Calculated properties

* In2AlGaSe6 (P1): GGA-PBEsol lattice parameter a 6.863 angstrom, b 6.883 angstrom, c 6.931 angstrom, D_calc 5.017 g/cm³, average distance from each atom to its closest neighbor 2.420 angstrom
* Sr3CuAg2As3 (R32): HSE formation energy -0.86 eV per atom
* NaSbTe2 (R3m): GGA-PBEsol formation energy -0.42 eV per atom
* Fe3GaSi2 (P6/mmm), (0001)-plane biaxial strain: +1.6%: HSE density of states within about 0.4 eV of the Fermi energy 0.297 states/eV per atom, maximum zone-centre vibrational frequency of the computational cell 423.0 cm^-1, largest single-site spin moment (m_max) 2.684 μB, energy relative to the unstrained structure 6.909 meV per atom, mean in-plane stress σ∥ (positive = tensile) 4.568 GPa
* Ca6InGaO2 (Fm-3m), at 4 GPa: GGA-PBEsol lowest Γ-point phonon frequency excluding acoustic modes (imaginary reported as negative) 37.15 cm^-1
* GdSnN (P4/nmm), at a pressure of 2 GPa: r²SCAN (remark: without LO-TO splitting) highest-frequency Γ mode without LO–TO splitting 539 cm^-1
* α-carbon tetrafluoride, at a pressure of 2 GPa: rVV10 lowest Γ-point phonon frequency excluding acoustic modes (imaginary reported as negative) 60.92 cm^-1
* LiNaGa2S4 (I-4): WC effective mass of electrons 0.32 mₑ
* TiNb5 (P-6m2): DFT-LDA cell volume per atom 17.2 Å³/atom
* ScZr2Mg (I-4m2): PET-OMAD-S (machine-learned potential) formation energy 0.03 eV per atom
* CrB-type niobium monoboride (Cmcm): HSEsol (remark: without LO-TO splitting) highest-frequency Γ mode without LO–TO splitting 627 cm^-1
* Li2CaOTe (P4/mmm): SevenNet-l3i5 (machine-learned potential) lowest Γ-point phonon frequency excluding acoustic modes (imaginary reported as negative) 76.69 cm^-1
* Cd3ZnSeTe3 (R3m), (10-10)-plane biaxial strain: -2.25%: GGA-PBEsol cell volume per atom 30.3 Å³/atom
* CsKS (P4_2/mmc): HSE lowest Γ-point phonon frequency excluding acoustic modes (imaginary reported as negative) 40.55 cm^-1
* Pt3Cu (P4/mmm): GGA-PBEsol phonon-limited in-plane resistivity ρab at 300 K 10.17 μΩ·cm, e-ph resistivity at 300 K (I ∥ c) 12.19 μΩ·cm, electron-phonon coupling strength λ 0.417, average distance an electron travels between collisions at 300 K 6.178 nm
* Zn3SnTe4 (I-42m): GGA-PBEsol cell volume per atom 31.6 Å³/atom